DFT results

Crystal, Symmetry, Method, VRH shear modulus G [GPa], Hill-averaged Young's modulus [GPa], ν_H, "Speed of sound (longitudinal, polycrystalline) [km/s]", Transverse elastic wave velocity in the polycrystal [km/s], Elastic Debye temperature θ_D [K]
CaS2, Immm, HISS, 15.94, 43.21, 0.356, 5.375, 2.543, 297.8
CuBi3O6, P2/m, MACE-MPA-0+D3(BJ) (machine-learned potential), 31.13, 84.45, 0.356, 3.961, 1.872, 256.0